Calculated properties

HfO2 (Pca21), F on O's site next to N on O's site, in its lowest form at each charge; r2SCAN (remark: the supercell may bias an open shell's anisotropy; not checked against measurements); lowest eigenvalue of the elastic dipole tensor in charge state +1, with the Fermi level at the VBM (positive for lattice expansion) 0.4 eV; elastic dipole P_mid (intermediate eigenvalue, positive for outward expansion of the crystal), charge +1, EF = VBM 3.4 eV; most positive principal value of the elastic dipole tensor for charge state +1, Fermi level pinned at the VBM (positive for an expansive defect) 6.1 eV
β-Si3N4 (P63/m), Ag on Si's site, in its lowest form at each charge; HSE06 (remark: the supercell may bias an open shell's anisotropy; not checked against measurements); lowest eigenvalue of the elastic dipole tensor in charge state -2, with the Fermi level at the VBM (positive for lattice expansion) 15.5 eV; elastic dipole P_mid (intermediate eigenvalue, positive for outward expansion of the crystal), charge -2, EF = VBM 27.4 eV; most positive principal value of the elastic dipole tensor for charge state -2, Fermi level pinned at the VBM (positive for an expansive defect) 27.5 eV